{"compound": "LiCuIn2Se4", "space_group": "I-4", "method": "PET-OMAD-S (machine-learned potential)", "lowest zone-center optical phonon frequency (negative if imaginary) [cm⁻¹]": 56.85}
{"compound": "Os", "space_group": "P63/mmc", "method": "LDA", "lowest zone-center optical phonon frequency (negative if imaginary) [cm⁻¹]": 171.0}
{"compound": "Sn5C3Ge2", "space_group": "R3m", "method": "PET-OMAD-S (machine-learned potential)", "lowest zone-center optical phonon frequency (negative if imaginary) [cm⁻¹]": 21.51}
{"compound": "ordered In0.25Al0.75N", "space_group": "#156", "system": "at the lattice parameters of InGa3N4", "method": "r²SCAN", "lowest zone-center optical phonon frequency (negative if imaginary) [cm⁻¹]": 102.6}